Computed values

## Be2Cd2S3Te (R3m)
vdW-DF3-opt2 results
volume per atom: 21.8 Å^3/atom

## Zr2MoPd (Fm-3m)
MS2 results
DOS within ~0.2 eV of EF: 0.447 states/eV per atom

## Bi2Ga2STe5 (R3m)
rVV10 results
remark: without LO-TO splitting
highest phonon wavenumber at q = 0 (without LO–TO splitting): 201 cm⁻¹

## AlB2-type hafnium diboride
HSEsol+SOC results
theoretical energy gap: 0.00 eV
experiment: band gap = 0 eV (a metal, no gap)